First-principles data

Li4Fe2SiGe (P-3m1) by DFT-PBE => unit cell dimension a 4.113 Å, length of lattice vector c 15.93 Å
GaBN2 (Pmm2), external pressure of 1.5 GPa by rev-vdW-DF2 => atomic volume 11 Å3/atom
In2NAs (R3m), ε_biax = -3% in the (11-20) plane by DFT-PBE (remark: doubtful) => mean Fermi velocity ⟨vF⟩ 3.786 10⁵ m/s
Ru4Cu3Al3 (C2/m), ε_biax = +3% in the (001) plane by PET-OMAD-S (machine-learned potential) => strain energy per atom 10.78 meV per atom, mean in-plane stress (negative in compression) 4.648 GPa
InCuAl2O4 (P-6m2) by DFT (LDA) => atomic volume 11 Å3/atom
LaAgO2 (R-3m) by PET-OMAD-S (machine-learned potential) => atomic volume 19 Å3/atom
Ti2RhAl3 (Pmm2) by MACE-MPA-0 (machine-learned potential) (remark: without LO-TO splitting) => highest phonon wavenumber at q = 0 (without LO–TO splitting) 338 cm^-1
GaAl2 (I4/mmm) by DFT-PBE => density of states N(E) averaged over approximately EF ± 0.2 eV 0.411 states/eV per atom
vacancy-ordered double perovskite Cs2WCl6 (Fm-3m) by SevenNet-l3i5 (machine-learned potential) => ΔHf -1.5 eV per atom [measured: formation enthalpy = -1446 kJ/mol (298 K, combustion calorimetry)]
ScNbSe2Te2 (P-6m2) by DFT (LDA) => density of states N(E) averaged over approximately EF ± 0.2 eV 1.001 states/eV per atom
SnGeSi2O8 (C2), +0.8% uniaxial strain along [100] by PBE+D3(BJ) => directionally averaged hole effective mass (harmonic mean) 2.700 m₀
BiAsSTe2 (R3m) by PBE+D3(BJ) => density 6.934 g/cm3, average distance from each atom to its closest neighbor 2.871 Å, unit cell dimension a 4.073 Å, length of lattice vector c 28.57 Å, mean As-site bond distance (CN = 6) 2.806 Å